DFT results

- KRbCd$_2$O$_3$ (space group R-3m, #166), under 2 GPa: PBE ΔV/V$_0$ -15.31 %
- AuCuSn$_8$ (space group C222, #21), -1% uniaxial deformation along [100]: optB88-vdW V/N 27.1 Å^3/atom
- ordered Ga$_{0.2}$Al$_{0.8}$P (space group I-4m2, #119), (001) in-plane biaxial strain of +0.5%: PET-MAD-S 1.6 (machine-learned potential) V/N 20.6 Å^3/atom
- AuNiVF6 (space group P42nm): r2SCAN net magnetic moment μ 0.44 μ_B/atom
- Na3AuBr4 (space group I4/mmm): PW91 computed energy band gap 0.53 eV
- RuCo$_3$NiSi$_{10}$ (space group Cm, #8): r2SCAN density of states within about 0.4 eV of the Fermi energy 0.325 states/eV per atom
- ordered RuGe$_{0.25}$Si$_{0.75}$ (space group R3, #146): GW (G₀W₀@PBE) (remark: doubtful: the step to a band edge, which was taken from another method's bands, may not hold here) computed energy band gap 0.35 eV
- CdZnO2 (space group P-6m2): PBE+U computed energy band gap 0.00 eV
- ordered In$_{0.5}$Ga$_{0.5}$P (space group Cm, #8), (001) in-plane biaxial strain of -1%: PET-OMat-S (machine-learned potential) energy difference ΔE with respect to the unstrained lattice 1.759 meV/atom, average in-plane stress (tensile positive) -1.220 GPa
- Cs3IBr2 (space group P-6m2): LDA hole conductivity effective mass (directional harmonic mean) 1.998 m₀, polycrystalline shear modulus in the Voigt-Reuss-Hill approximation 5.01 GPa, VRH-averaged elastic modulus E 13.59 GPa, elastic stiffness c11 17.66 GPa, elastic stiffness c12 14.03 GPa
- Sn$_3$PbO$_4$ (space group Cm, #8): r2SCAN0 computed energy band gap 3.02 eV
- K$_3$S$_2$O (space group P3, #143), (0001) in-plane biaxial strain of -1.6%: PBE electron effective mass 0.49 m₀
- BaSrZr$_2$O$_6$ (space group Pmm2, #25), (001) in-plane biaxial strain of -0.75%: r2SCAN (remark: doubtful) hole conductivity effective mass (directional harmonic mean) 1.320 m₀
- IrCo$_7$ (space group P-6m2, #187), (0001) in-plane biaxial strain of +3%: PBEsol V/N 11.5 Å^3/atom
- Zn5S4Te (space group I-4m2), +1.5% biaxial strain in the (001) plane: PET-OMAD-S (machine-learned potential) energy difference ΔE with respect to the unstrained lattice 2.386 meV/atom, average in-plane stress (tensile positive) 1.204 GPa
- WVO$_4$ (space group P2$_1$/c, #14), AFM stacking of FM (001) layers: PBE+U density of states within about 0.4 eV of the Fermi energy 0.383 states/eV per atom, maximum local spin moment 1.782 μB
- α-SnO (space group P4/nmm, #129): LDA formation energy per atom -1.54 eV/atom; vs experimental value: formation enthalpy -286 kJ/mol (tetragonal)
- SiC (space group P6$_3$/mmc, #194): PBEsol density of states within about 0.2 eV of the Fermi energy 0.117 states/eV per atom, structural energy difference relative to the P63mc form 708.5 meV/atom
- AuCuZn$_2$ (space group Fm-3m, #225), using the AuAgZn$_2$ cell parameters: r2SCAN density of states within about 0.2 eV of the Fermi energy 0.244 states/eV per atom, average Fermi velocity 14.00 10⁵ m/s, elastic stiffness c11 79.25 GPa, elastic stiffness c12 81.70 GPa, elastic stiffness c44 42.56 GPa
- Ge3Si3N8 (space group P-6), +1.5% biaxial strain in the (0001) plane: PET-OMAD-S (machine-learned potential) V/N 11.6 Å^3/atom
- hexagonal La2O3 (space group P-3m1), +2% uniaxial strain along [1-100]: PBE electron effective mass 1.48 m₀
- rock-salt YSe: PBEsol density of states within about 0.2 eV of the Fermi energy 0.492 states/eV per atom, average Fermi velocity 8.541 10⁵ m/s
- Ti$_2$MnOs (space group Fm-3m, #225), under 3 GPa: SCAN density of states within about 0.2 eV of the Fermi energy 0.518 states/eV per atom, average Fermi velocity 5.108 10⁵ m/s, degree of spin polarisation around E$_F$ -53.11 %, maximum local spin moment 0.931 μB
- TaNbO5 (space group Pmn21): PBEsol hole conductivity effective mass (directional harmonic mean) 2.170 m₀
- alpha-PbO2-type GeO$_2$: rigid-ion Morse (force field) structural energy difference relative to the P3221 form 10.07 meV/atom
- KLiNb2O6 (space group R32), at 3 GPa: PBEsol V/N 11.6 Å^3/atom
- CsCl-type MnAu, +3% biaxial (111) strain at constant perpendicular cell length: PBE mean nearest-neighbour distance 2.776 angstrom, min. Mn–1NN distance 2.776 angstrom, longest Mn bond length in the first coordination shell 2.850 angstrom
- MnZnSe$_2$ (space group P3m1, #156), (11-20) in-plane biaxial strain of -2.4%: BLYP net magnetic moment μ 1.25 μ_B/atom
- Ba$_2$TiSnO$_6$ (space group P4/mmm, #123), (100) in-plane biaxial strain of +2%: PET-OMat-S+D3(BJ) (machine-learned potential) V/N 14.0 Å^3/atom
- Mn2CoNi (space group Fm-3m), at 6 GPa: PET-OMat-S (machine-learned potential) V/N 11.7 Å^3/atom
- Li$_4$Nb$_3$Mn$_3$Te$_2$O$_{16}$ (space group Cm, #8), +2.4% strain along the [010] axis, no transverse cell relaxation: PBE (remark: not the ground state) hole conductivity effective mass (directional harmonic mean) 7.902 m₀, maximum local spin moment 4.004 μB, energy difference ΔE with respect to the unstrained lattice 3.804 meV/atom, stress along the uniaxial loading direction (positive for tension) 3.936 GPa
- Ga$_2$Al$_2$P$_3$As (space group Amm2, #38), +2.4% uniaxial deformation along [010]: PBE longest Al bond length in the first coordination shell 2.440 angstrom, average transverse strain -0.565 %